Task: estimate the TASK result for N-decorated O vacancy near the interface of amorphous La2O3 on amorphous SiO2 (within non-crystalline La2O3, 1.8 Å from interface no. 1) (remark: one site in one model; shallow levels aren't counted; the passivant doesn't stay bonded at the defect; the defect moves or rebonds away from this site; includes a wider rearrangement of the stack; a more oxidized form may be more stable; its depth differs with its charge).
Answer: q(E_F = E_VBM), a-La2O3 5 e and charge state of lowest formation energy at the conduction band minimum of amorphous La2O3 -1 e

Q: What does hybrid DFT (HSE06) give for oxygen vacancy (V_O) close to the interface between amorphous La2O3 and amorphous HfO2 (at a depth of 2.2 Å in amorphous HfO2 from interface 2, 4-fold coordinated by Hf) (remark: one site in one model; shallow levels aren't counted; the defect moves or rebonds away from this site; a lower structure may be missing)?
A: The q(E_F = E_VBM), a-La2O3 is 2 e and the charge state of lowest formation energy at the conduction band minimum of amorphous La2O3 is -2 e.